Calculated properties

L12 Ir3Sc by DFT (r2SCAN) => σ_abs/V for a small spherical nanoparticle in water at λ = 400–700 nm 14 μm²/μm³, σ_abs/V for a small spherical nanoparticle in water at λ = 700–1350 nm 2.8 μm²/μm³
RhPtZnIn [F-43m] by DFT (r2SCAN) => σ_abs/V for a small spherical nanoparticle in water at λ = 400–700 nm 19 μm²/μm³, σ_abs/V for a small spherical nanoparticle in water at λ = 700–1350 nm 7.6 μm²/μm³
cubic NbWMoMn intermetallic [F-43m, No. 216] by DFT (r2SCAN) => σ_abs/V for a small spherical nanoparticle in water at λ = 400–700 nm 8.0 μm²/μm³, σ_abs/V for a small spherical nanoparticle in water at λ = 700–1350 nm 2.2 μm²/μm³
tetragonal MgV2Rh3 intermetallic [P4/mmm, No. 123] by DFT (r2SCAN) => σ_abs/V for a small spherical nanoparticle in water at λ = 400–700 nm 11 μm²/μm³, σ_abs/V for a small spherical nanoparticle in water at λ = 700–1350 nm 3.6 μm²/μm³
hexagonal Ni2Pt3Ga3 intermetallic [P63/mcm, No. 193] by DFT (r2SCAN) => σ_abs/V for a small spherical nanoparticle in water at λ = 400–700 nm 18 μm²/μm³, σ_abs/V for a small spherical nanoparticle in water at λ = 700–1350 nm 5.8 μm²/μm³
monoclinic Pd8SiP2 [C2/m, No. 12] by DFT (r2SCAN) => σ_abs/V for a small spherical nanoparticle in water at λ = 400–700 nm 18 μm²/μm³, σ_abs/V for a small spherical nanoparticle in water at λ = 700–1350 nm 5.5 μm²/μm³
LaNiSi [P213] by DFT (r2SCAN) => σ_abs/V for a small spherical nanoparticle in water at λ = 400–700 nm 18 μm²/μm³, σ_abs/V for a small spherical nanoparticle in water at λ = 700–1350 nm 3.9 μm²/μm³
rhombohedral silver indium selenide (AgInSe2) [R-3m, No. 166] by DFT (r2SCAN) => σ_abs/V for a small spherical nanoparticle in water at λ = 400–700 nm 3.6 μm²/μm³, σ_abs/V for a small spherical nanoparticle in water at λ = 700–1350 nm 0.85 μm²/μm³
tetragonal yttrium nickel iridium boride (YNiIr2B) [P4/mmm, No. 123] by DFT (r2SCAN) => σ_abs/V for a small spherical nanoparticle in water at λ = 400–700 nm 13 μm²/μm³, σ_abs/V for a small spherical nanoparticle in water at λ = 700–1350 nm 3.8 μm²/μm³
monoclinic Tl2Rb2Te2S [C2/m, No. 12] by r2SCAN+rVV10 => σ_abs/V for a small spherical nanoparticle in water at λ = 400–700 nm 20 μm²/μm³, σ_abs/V for a small spherical nanoparticle in water at λ = 700–1350 nm 2.6 μm²/μm³
tetragonal Sc2HfIr9 intermetallic [P4/mmm, No. 123] by DFT (r2SCAN) => σ_abs/V for a small spherical nanoparticle in water at λ = 400–700 nm 13 μm²/μm³, σ_abs/V for a small spherical nanoparticle in water at λ = 700–1350 nm 3.5 μm²/μm³
monoclinic MgPd3Ag intermetallic [C2/c, No. 15] by DFT (r2SCAN) => σ_abs/V for a small spherical nanoparticle in water at λ = 400–700 nm 21 μm²/μm³, σ_abs/V for a small spherical nanoparticle in water at λ = 700–1350 nm 5.7 μm²/μm³
YRhGaAl4 [P4/mmm] by DFT (r2SCAN) => σ_abs/V for a small spherical nanoparticle in water at λ = 400–700 nm 13 μm²/μm³, σ_abs/V for a small spherical nanoparticle in water at λ = 700–1350 nm 6.2 μm²/μm³
monoclinic Mg3RhGa4 intermetallic [C2/m, No. 12] by DFT (r2SCAN) => σ_abs/V for a small spherical nanoparticle in water at λ = 400–700 nm 14 μm²/μm³, σ_abs/V for a small spherical nanoparticle in water at λ = 700–1350 nm 3.7 μm²/μm³
tetragonal cobalt nickel zinc nitride (Co2NiZnN) [P4/mmm, No. 123] by DFT (r2SCAN) => σ_abs/V for a small spherical nanoparticle in water at λ = 400–700 nm 15 μm²/μm³, σ_abs/V for a small spherical nanoparticle in water at λ = 700–1350 nm 5.8 μm²/μm³
Hf2CoIr [P4/mmm] by DFT (r2SCAN) => σ_abs/V for a small spherical nanoparticle in water at λ = 400–700 nm 12 μm²/μm³, σ_abs/V for a small spherical nanoparticle in water at λ = 700–1350 nm 6.6 μm²/μm³
Sc5Sb4As [I4/mmm] by DFT (r2SCAN) => σ_abs/V for a small spherical nanoparticle in water at λ = 400–700 nm 13 μm²/μm³, σ_abs/V for a small spherical nanoparticle in water at λ = 700–1350 nm 4.3 μm²/μm³
orthorhombic Ag3Au2Zn intermetallic [Cmmm, No. 65] by DFT (r2SCAN) => σ_abs/V for a small spherical nanoparticle in water at λ = 400–700 nm 30 μm²/μm³, σ_abs/V for a small spherical nanoparticle in water at λ = 700–1350 nm 1.0 μm²/μm³
SrMgPt [P4/nmm] by DFT (r2SCAN) => σ_abs/V for a small spherical nanoparticle in water at λ = 400–700 nm 27 μm²/μm³, σ_abs/V for a small spherical nanoparticle in water at λ = 700–1350 nm 4.8 μm²/μm³
tetragonal Y5RuZn4 intermetallic [P4/mmm, No. 123] by DFT (r2SCAN) => σ_abs/V for a small spherical nanoparticle in water at λ = 400–700 nm 17 μm²/μm³, σ_abs/V for a small spherical nanoparticle in water at λ = 700–1350 nm 7.3 μm²/μm³
Fe4NiGe2 [R-3m] by DFT (r2SCAN) => σ_abs/V for a small spherical nanoparticle in water at λ = 400–700 nm 17 μm²/μm³, σ_abs/V for a small spherical nanoparticle in water at λ = 700–1350 nm 5.5 μm²/μm³
Co5Rh [Cmmm] by DFT (r2SCAN) => σ_abs/V for a small spherical nanoparticle in water at λ = 400–700 nm 12 μm²/μm³, σ_abs/V for a small spherical nanoparticle in water at λ = 700–1350 nm 3.9 μm²/μm³
cubic ScPd2Bi intermetallic [Fm-3m, No. 225] by DFT (r2SCAN) => σ_abs/V for a small spherical nanoparticle in water at λ = 400–700 nm 17 μm²/μm³, σ_abs/V for a small spherical nanoparticle in water at λ = 700–1350 nm 4.0 μm²/μm³
monoclinic lanthanum tin bismuth selenide (La4SnBiSe2) [P2/m, No. 10] by r2SCAN+rVV10 => σ_abs/V for a small spherical nanoparticle in water at λ = 400–700 nm 14 μm²/μm³, σ_abs/V for a small spherical nanoparticle in water at λ = 700–1350 nm 7.0 μm²/μm³